{"compound": "clean Co(0001)", "system": "reaction Ru(acac)3 → Ru(acac)2* + acac* (Ru(acac)3 = tris(acetylacetonato)ruthenium), 1.47 nm² cell", "method": "RPBE//r2SCAN+rVV10", "remark": "not checked against measurements", "reaction energy to the adsorbed products relative to the separated reactants (annealed surface) [eV]": 2.03}
{"compound": "wurtzite CoO(0001) with 5.7 bridging OH per nm² (a model of cobalt's native oxide), carrying the product of Ru(tmm)(CO)3 → C7H5O3Ru* + H* (by C-H scission, and then H2O leaves to the gas, taking the surface's OH with it)", "system": "reaction Ru(CO)3(C4H5)* + H2 → Ru(CO)2(C4H5)(H2)* + CO, 1.40 nm² cell", "method": "rev-vdW-DF2//r2SCAN+rVV10", "remark": "not checked against measurements; the precursor's own reaction is doubtful; this method nearly closes the oxide's gap", "ΔE_rxn (separated reactants → adsorbed products) [eV]": 0.72, "ΔE_rxn (separated reactants → separated products) [eV]": 1.35, "desorption energy E_des of the gas-phase product [eV]": 0.62}
{"compound": "Si0.5Ge0.5(100)-2×1 surface with one hydrogen atom bonded to each end of every dimer", "system": "reaction Ge-H* + GeCl4 → Ge-Cl* + GeHCl3, 1.22 nm² cell", "method": "rev-vdW-DF2//r2SCAN+rVV10", "remark": "not checked against measurements; one random arrangement of the alloy", "ΔE_rxn (separated reactants → adsorbed products) [eV]": -0.58, "ΔE_rxn (separated reactants → separated products) [eV]": -0.30, "desorption energy E_des of the gas-phase product [eV]": 0.28}
{"compound": "bare β-Mo2N(001)", "system": "reaction SiMe3(NMe2) → SiMe3* + NMe2* (SiMe3(NMe2) = (dimethylamino)trimethylsilane), 1.44 nm² cell", "method": "optB88-vdW//r2SCAN+rVV10", "remark": "not checked against measurements; its electronic state is in doubt; r2SCAN+rVV10's magnetism here may be an artefact; the path was followed in a higher electronic state; the slab has a lower form", "ΔE_rxn (separated reactants → adsorbed products) [eV]": -1.19}